Simulation summary

* thermal ALD growth of Mo on the Mo(111) surface by alternating Mo(η6-C6H5Et)2 and N2H4 pulses, doses: 10 Pa for 2 s then 100 Pa for 10 s, with 5 s purges, PhEt: ethylbenzene: a mean-field microkinetic model on RPBE//rev-vdW-DF2 (worse than guessing on published processes) (remark: this model missed its lab check; the precursor already loosens a ligand as it lands; the model has no sink for the precursor's carbon, so any that stays limits growth; saturation is unsure, as dense layers rebuild the surface; no growth of Mo; that may be false, as this functional puts deposition too far uphill) net areal density of Mo atoms added per cycle at 100 °C 0.00 atoms/nm², net areal density of Mo atoms added per cycle at 200 °C 0.00 atoms/nm², net areal density of Mo atoms added per cycle at 300 °C 0.0085 atoms/nm², net areal density of Mo atoms added per cycle at 400 °C 0.021 atoms/nm²
* thermal ALD process for Mo2N with a MoBr4 dose, then a NH3 dose, on Mo/N-terminated β-Mo2N(001), doses: 10 Pa for 2 s then 100 Pa for 10 s, with 5 s purges: a mean-field microkinetic model on RPBE//rev-vdW-DF2 (worse than guessing on published processes) (remark: this model missed its lab check; the model lacks some of a nitride's states, so a lack of growth may be false; growth from the precursor alone may be false; saturation is unsure, as dense layers rebuild the surface; no growth of Mo2N; that may be false, as this functional puts deposition too far uphill) net areal density of Mo atoms added per cycle at 400 °C 0.00 atoms/nm², net areal density of N atoms added per cycle at 400 °C 0.00 atoms/nm²
* MoSi2 thermal ALD with an AB sequence of Mo(N(CH3)2)4 and SiH3CH3 on Si-terminated tetragonal MoSi2(112), doses: 10 Pa for 2 s then 100 Pa for 10 s, with 5 s purges: a mean-field microkinetic model on optB88-vdW//rev-vdW-DF2 (worse than guessing on published processes) (remark: this model missed its lab check; growth from the precursor alone may be false; the model has no sink for the precursor's carbon, so any that stays limits growth; saturation is unsure, as dense layers rebuild the surface; unlimited, CVD-like growth from an endless supply of gas, with solid MoC favoured) net areal density of Mo atoms added per cycle at 300 °C 17 atoms/nm², net areal density of Si atoms added per cycle at 300 °C 24 atoms/nm²
* thermal-mode ALD of Mo3Si, step 1 Mo(C6H6)2, step 2 SiH2I2, on the Si-terminated Mo3Si(110) growth surface, doses: 10 Pa for 2 s then 100 Pa for 10 s, with 5 s purges: a mean-field microkinetic model on r2SCAN+rVV10//rev-vdW-DF2 (worse than guessing on published processes) (remark: this model missed its lab check; the model has no sink for the precursor's carbon, so any that stays limits growth; some by-products' volatility is assumed; no growth of Mo3Si; that may be false, as this functional puts deposition too far uphill; the lack of growth may be false, as a ligand can't leave in the model) net areal density of Mo atoms added per cycle at 100 °C 0.00 atoms/nm², net areal density of Si atoms added per cycle at 100 °C 0.00 atoms/nm²
* thermal ALD of Mo5Si3 on Si-terminated Mo5Si3(110) from Mo(CO)6, then SiH3N(CH3)2, doses: 10 Pa for 2 s then 100 Pa for 10 s, with 5 s purges: a mean-field microkinetic model on rev-vdW-DF2 (worse than guessing on published processes) (remark: this model missed its lab check; growth from the precursor alone may be false; the model has no sink for the precursor's carbon, so any that stays limits growth; saturation is unsure, as dense layers rebuild the surface; no growth of Mo5Si3, with solid C favoured; that may be false, as this functional puts deposition too far uphill) net areal density of Mo atoms added per cycle at 400 °C 0.00 atoms/nm², net areal density of Si atoms added per cycle at 400 °C 0.00 atoms/nm²